Simulation summary

With HSE, we obtain for oxygen interstitial (O_i) in a-In-Ga-Zn-O with In:Ga:Zn = 10:1:1 (mean over 4 sites with 3 In around the defect's anion) (remark: a learned potential made the glass; not checked against measurements; it may sooner change its charge at most sites; a lower hop is often missed) a lowest single-hop barrier (charge -2, the spare oxide ion moves on) of 0.71 eV.
Calculations on a Zn atom (bonded to 4 O; 3.74 Å from the defect) at an O vacancy with one H 2.4 Å away (charge -1; as H on metal; the missing O was bonded to 1 Ga and 3 Zn; the metals nearest to the vacant site are Zn at 1.6 Å, Ga at 1.8 Å, Zn at 2.0 Å, Zn at 2.5 Å and Zn at 3.5 Å) in amorphous Ga-Zn oxide (Ga:Zn = 1:2) with r²SCAN (remark: not checked against measurements; a learned potential made the glass; metals trap two of the electrons, and in HSE06 such forms are almost never as stable as charge +1; without the cell's charged background, about 0.2 eV higher per unit of positive charge; with the core hole its sign may differ) yield a ΔE_B(Zn 1s, initial state) with respect to the pristine-film Zn average of 0.18 eV and a Zn 1s binding energy shift in the initial-state approximation, relative to the same atom without the defect of -0.26 eV.
Calculations on a regular Si-N bond near the interface of nitrided SiO2 on Si(110) (0.2 Å into the amorphous SiO2 from interface 1, total charge 0, reaction: Si-N + H2 → Si-H + H-N) with r²SCAN (remark: one path at one site in one model; may include a change elsewhere in the stack; not checked against measurements) yield a forward energy barrier of 1.03 eV, a barrier height for the reverse reaction of 1.82 eV and an energy change of the reaction (products minus reactants) of -0.80 eV.
Calculations on wurtzite GaN with 6.25% Mg and 2.08% Mo on the cation sublattice (no applied stress, one quasirandom Ga44Mg3MoN48 supercell, lowest-energy route found for polarity inversion of 48 f.u., path unconstrained) with GGA-PBEsol (remark: not checked against measurements) yield a polarisation switching barrier of 100.4 meV per formula unit.
Calculations on EtSH adsorbed on AlN(10-10), with one OH on each top Al and one H on each top N (intact molecule, surface coverage 1.08 nm^-2) with r2SCAN+rVV10 (remark: the surface is metastable, as it has a lower form) yield an energy cost of deforming the surface to its adsorbed geometry of 0.11 eV, an energy cost of distorting the adsorbate from its free geometry to its adsorbed geometry of 0.01 eV, an interaction energy of the deformed adsorbate and surface of -0.59 eV and a nonlocal dispersion contribution to the adsorption energy of -0.23 eV.
With r²SCAN, we obtain for a Zn atom (bonded to 4 O at 1.91 to 2.02 Å) (the 3rd highest in coupling of 3 such) in amorphous indium gallium zinc oxide with an atomic ratio of In:Ga:Zn = 2:1:2 (defect-free quenched configuration #6) (remark: such values missed their lab check; a learned potential made the glass) a C_Q (e²qQ/h) of ⁶⁷Zn of -18.7 MHz and a η_Q of 0.62.
With HSE, we obtain for a silicon-on-nitrogen antisite defect neighboring germanium substituting for silicon (Si_N–Ge_Si) in beta-Si3N4 (charge +2, spin 1/2, on the N site with 3 Si at a mean 1.74 Å, about Cs symmetry, nucleus: N with 3 Si at 1.72 to 1.79 Å, 2.5 Å from the atom with the most spin, mean of 2 alike) a principal component of A(¹⁴N) with the smallest absolute value of 8.25 MHz, a ¹⁴N HFC principal value A_ii (second largest in magnitude) of 8.35 MHz, a ¹⁴N HFC tensor principal value of greatest magnitude of 13.8 MHz and a part of the ¹⁴N hyperfine constant a_iso due to core-electron spin polarization of -1.59 MHz.
Calculations on antipolar orthorhombic (Pbca) HfO2 with Ho on 6.25% of the cation sites and compensating vacancies on 1.56% of the O sites (stress-free, one quasi-random Hf30Ho2O63 cell) with HSE06 on r2SCAN+rVV10 geometries (remark: not checked against measurements) yield a ΔE vs. Pca2_1 of -9.8 meV per formula unit.
With rev-vdW-DF2, we obtain for I-precovered Mo(110) (6.2 I per nm²) with adsorbed CH2OH (cell cross-section 1.12 nm^2) a nearest-neighbour C_ads–Mo_surf distance of 2.27 angstrom, a nearest-neighbour O_ads–Mo_surf distance of 2.17 angstrom, a C–H bond length in the adsorbate of 1.10 angstrom, a C–O bond length in the adsorbate of 1.48 angstrom and an O–H bond length in the adsorbate of 0.98 angstrom.
With HSE, we obtain for magnesium substituting for silicon neighboring boron substituting for silicon (Mg_Si–B_Si) in 4H-SiC (minimum-energy configuration at every charge state) (remark: the spin is unsure; not checked against measurements) a formation energy change ΔE_form of the defect in charge state 0 for a -1.5% hydrostatic change in cell volume of 14 meV, a formation energy change ΔE_form of the defect in charge state 0 for a +1.5% hydrostatic change in cell volume of -20 meV, a change in defect formation energy at -2% biaxial strain in the (001) plane for charge state 0 of 4 meV, a change in defect formation energy at +2% biaxial strain in the (001) plane for charge state 0 of -105 meV, a strain-induced shift in formation energy for the lowest-energy defect orientation, uniaxial stress along [100], -1% strain, q = 0 of -17 meV and a strain-induced shift in formation energy for the lowest-energy defect orientation, uniaxial stress along [100], +1% strain, q = 0 of -34 meV.
Calculations on a single Sn adatom at a close-packed step of Ta(110) with r2SCAN+rVV10 (remark: this method missed its lab check on metal adatoms; the slab's magnetism may be an artefact) yield an atomic adsorption energy at the ascending step edge, relative to the free atom (negative if bound) of -5.372 eV.
Calculations on NiSi (space group Pnma) (MnP-type structure, axes b < a < c, in uniaxial strain normal to (010), lateral lattice held) with r²SCAN yield a minimum eigenvalue of the acoustic tensor at 12% tensile strain of 40.4 GPa.
With PBE0-D3(BJ)/SMD//B3LYP-D4, we obtain for the aqueous cleavage of the Ge-H bond of GeH2(GeH3)-H (a cluster model of germanium) by HF with H3O⁺ (3 additional explicit water molecules, 1 M preassociated etchant, direct pathway without adduct formation) (remark: this method missed its lab check) a G_rel of the reactant complex (RC) at 25 °C, with the infinitely separated reactants set to zero of 27.3 kJ mol⁻¹, a ΔG‡ vs. separated reactants (Ge–F formation, Ge–H cleavage, 3 H transfers, 25 °C) of 130.0 kJ mol⁻¹ and a relative free energy of the product complex (PC) at 25 °C, with the sum of the isolated reactants set to zero of 18.7 kJ mol⁻¹.
With DD-PBE0 on HSE06 geometries, we obtain for a nitrogen vacancy neighboring manganese substituting for gallium (V_N–Mn_Ga) in α-GaN (charge +3, spin 2, about Cs symmetry, nucleus: Ga with 4 N at 1.92 to 1.98 Å, 2.97 Å from the atom with the most spin, mean of 2 alike) a ⁶⁹Ga quadrupolar coupling constant C_Q of 15.0 MHz and a site spin magnetisation (Voronoi-cell integration) of 0.010 electrons.
Calculations on Ti(CH3)Cl2* dissociation to Ti(CH3)Cl* and Cl* on C54-phase TiSi2(131) with mixed Si/Ti termination (indexed with a < b < c) with rev-vdW-DF2 yield a Ti-Cl bond length in the transition state (breaking bond) of 3.36 angstrom, a ν‡ (magnitude of the imaginary frequency, fixed slab) of 71 cm-1, a q_Bader(ads) at the TS of -0.50 e and a zero-point vibrational energy correction to the forward reaction barrier of -0.01 eV.
With HSE06 ΔSCF on r2SCAN+rVV10 geometries, we obtain for an O atom (in OH; bonded to H, and to Si of the surface) of reacted H2O2 (split into 2 × OH (on Si)) on dimerized (100) surface of Si0.5Ge0.5 with (2×1) periodicity and one chlorine atom adsorbed on each dimer atom (adsorbed at a surface density of 0.82 × 10¹⁴ per cm²) (remark: not checked against measurements; one random arrangement of the alloy; other products may be lower) an O 1s core-level shift (CLS) referenced to the O with H and O as bonded neighbors in isolated gas-phase H2O2 of -3.04 eV.
Calculations on substitutional platinum (Pt_Ge) in α-Ge (at the measured lattice, charge +1, spin 1/2, about C3v symmetry, nucleus: Ge with 1 Pt at 2.41 Å and 3 Ge at 2.46 Å, 2.41 Å from the atom with the most spin) with PBEsol on HSE06 geometries (remark: sensitive to the k-mesh) yield a site spin magnetisation (Voronoi-cell integration) of 0.153 electrons.
With ωB97M-V//r2SCAN+rVV10, we obtain for the reaction In* + F* + iPrOH(g) → In(OiPr)* + HF(g) at a top In atom (originally bonded to 6 F) on InF3(01-12) surface (1.17 nm^2 surface supercell) (remark: not checked against measurements) a reaction energy of ligand uptake of -0.12 eV.
Calculations on an O atom (bonded to 5 Zn; to 4 Zn without the defect; 2.65 Å from the defect) at interstitial H (charge -1; as H on metal; nearest metals Zn at 1.7 Å, Zn at 1.8 Å, Zn at 2.4 Å, Zn at 3.0 Å and Zn at 3.3 Å) in amorphous In-Zn oxide (In:Zn = 1:3) with HSE06 on r2SCAN geometries (remark: such values missed their lab check; a learned potential made the glass; it may ionize in a larger cell; usually not the lowest form at this charge) yield a ¹⁷O quadrupole coupling constant (C_Q) of -2.84 MHz.
With r²SCAN, we obtain for an isolated 0.49 nm thick (111) slab of Nb3Al (space group No. 223) (7-layer slab, Al-terminated on both sides) (remark: this method missed its lab check on elements' work functions) an electron work function of 3.77 eV.
Calculations on adsorbed Cl atom on the Ru/Si-terminated RuSi(110) surface (CsCl-type lattice) pre-dosed with 14.4 F per nm² (cell cross-section 0.97 nm^2) with rev-vdW-DF2 (remark: the surface itself rearranges; the layer rearranges into a lower form than its reference; an adsorbed state may be short-lived; the layer has a lower arrangement that the search missed; the search may have missed a lower arrangement of the layer; may include a further rebuilding of the surface; the layer is metastable) yield a nearest-neighbour Cl_ads–Ru_surf distance of 2.37 angstrom.
Calculations on the reaction AlH(CH3)2* → Al(CH3)2* + H* on Al-terminated Al3Ta(110) precovered with 8.6 CH3O per nm² (1.4 nm² cell) with r2SCAN+rVV10//rev-vdW-DF2 (remark: the same calculation in rev-vdW-DF2 missed its lab check on clean surfaces' barriers; the layer has a lower arrangement that the search missed; the surface itself rearranges; the layer rearranges into a higher form than its reference, and a lower one may exist; the barrier may be too low, as DFT didn't follow the whole path; any barrier to entering the layer is left out) yield an E_TS relative to the gas-phase reactant of 0.08 eV.
With r2SCAN-D4/SMD//B3LYP-D4, we obtain for the aqueous-phase reaction SiF3-Si(SiH3)2GeH3 + OH⁻ (Si–Si cleavage, SiGe cluster model) (1 M etchant, 3 more waters treated explicitly, associative channel) (remark: this method missed its lab check) a relative free energy of the product complex (PC) at 25 °C, with the sum of the isolated reactants set to zero of -154.3 kJ mol⁻¹.
With r2SCAN+rVV10, we obtain for a polar Pca2_1 Hf0.5Zr0.5O2(111) slab between the (0001) faces of two ruthenium electrodes shorted together (6 cation planes thick, ordered alloy, hcp Ru strained to fit the film, abrupt single-domain model, polarization counted from cubic fluorite, with Sn in place of all the outermost cations at its top interface, polarized away from the top interface) (remark: not checked against measurements; the film became distorted at an interface) a zero-field P_z of the mid-film structure (cubic fluorite reference) of 24.7 μC cm⁻², an electric displacement field (D) at the film midplane of 23.5 μC cm⁻², an out-of-plane strain ε_33 at the film's midplane (reference: bulk at the same in-plane lattice) of 0.1 % and a bulk value of the average out-of-plane cation–anion polar shift of 0.17 angstrom.
Calculations on Mn substituting for Al at the Σ5 (310)[001] symmetric tilt grain boundary in θ-CuAl2 (1.1 solute atoms per nm²) with r²SCAN (remark: not checked against measurements; may include another fault beside the boundary) yield an energy of segregation from the same kind of site in bulk CuAl2 to the most stable site (negative if bound) of -0.40 eV.
With r2SCAN ΔSCF, we obtain for Ga on Ti's site next to Ga on Ti's site in rutile TiO2 (space group P42/mnm) (charge -2, atom: Ti with 6 O at 1.85 to 2.09 Å, 3.5 Å from the defect) (remark: such values missed their lab check, which had only other elements) a binding-energy shift of the Ti 2p photoemission peak from its position in the defect-free material of -0.11 eV, an initial-state component of the titanium 2p XPS chemical shift, referenced to the defect-free host of -0.20 eV and a core-hole screening component of the titanium 2p XPS chemical shift vs. the defect-free crystal of 0.09 eV.
Calculations on the reaction N2H4 → NH2* + NH2* (dissociative adsorption) on Al(111) clean surface (periodic surface cell, 1.10 nm²) with r2SCAN+rVV10 yield a ZPE(adsorbed state before reaction) − ZPE(separated reactants) of 0.07 eV and a zero-point vibrational energy (ZPVE) correction to the reaction energy of the product relative to the separated reactants of -0.15 eV.
With r2SCAN with half a core hole, we obtain for the mean spectrum of 8 random O atoms in amorphous indium gallium zinc oxide with an atomic ratio of In:Ga:Zn = 2:1:1 (quenched structure 5, no defects, broadening of 1 eV, energy axis shifted so the ZnO peak matches experiment) (remark: such values missed their lab check; a learned potential made the glass) an O K-edge onset energy (σ = 0.25 Mb) of 531.84 eV, an O K-edge XAS centroid (528–548 eV) of 538.60 eV, an E_peak (O K-edge XAS, peak 1 of 2) of 534.3 eV and a position of the 2nd of 2 oxygen K-edge absorption peaks of 538.2 eV.
Calculations on the reaction Si-O + CH3OH → Si-OCH3 + H-O of one molecule with one Si-O bond in BPSG (Si28B6P4O75 model, Si:B:P = 14:3:2) (at the saddle point for breaking a typical 1.6 Å bond between the Si under attack (4 O neighbors) and the leaving O (2 Si neighbors, bond angle 138°)) with r2SCAN+rVV10 (remark: the glass is a bond-switching model; a higher saddle may lie on the way) yield an imaginary frequency (rest of the glass fixed) of 774 cm-1, a Si(attacked)–O(leaving) distance of 1.81 angstrom, a Si–O distance (attacked atom to the molecule's O) of 1.87 angstrom, a separation between the incoming molecule's O and the transferred H of 1.34 angstrom and a separation between the departing oxygen and the hydrogen being transferred of 1.12 angstrom.
With r2SCAN+rVV10, we obtain for a surface Hf atom (bonded to 3 O and 4 F, and to C of the adsorbate; 2.2 Å below the adsorbate-free surface's top heavy atom) beside intact adsorbed InMe3 on fluorinated monoclinic HfO2(-111), with 18.3 F per nm² (coverage 0.76 per nm²) (remark: the surface is metastable, as it has a lower form; partly dissociated, with a bond stretched by over 18%; at best metastable, as a reacted form is lower; a bond of the surface opens) a shortest Hf–O bond of 1.97 angstrom, a largest bonded Hf–O distance of 2.23 angstrom, a shortest Hf–F bond of 2.16 angstrom, a largest bonded Hf–F distance of 2.30 angstrom and a d(Hf–C_ads) of 2.29 angstrom.
With PW6B95-D3(BJ)//ωB97X-D3(BJ), we obtain for the product complex of the gas-phase ligand exchange MoH2Cp2 + TiCl4 → MoHCp2Cl + TiHCl3 (spin multiplicity 1) (remark: not checked against measurements) a H_rel (298 K, separated reactants as zero) of 12.4 kJ mol⁻¹.
With RPBE//r2SCAN+rVV10, we obtain for the reaction O-H* + O-Zr(NEtMe)3* → (O)2Zr(NEtMe)2* + HNEtMe (later ligand exchange; following O-H* + Zr(NEtMe)4 → O-Zr(NEtMe)3* + HNEtMe; the grafted Zr is bonded to one O and one OH of the surface) on OH-covered a-InGaZnO4 with 6.9 OH nm⁻² (periodic surface cell, 1.16 nm²) (remark: r2SCAN+rVV10 missed its lab check on barriers; a higher saddle may lie on the way; may be largely strain; one patch of a glass that a learned potential made; other bonds change too; the forward barrier counts from a state in which a bond has already changed; the saddle covers only a later part of the step; the saddle covers only part of the step; the saddle may be that of another motion) a barrier for the back reaction of the adsorbed products of 0.94 eV.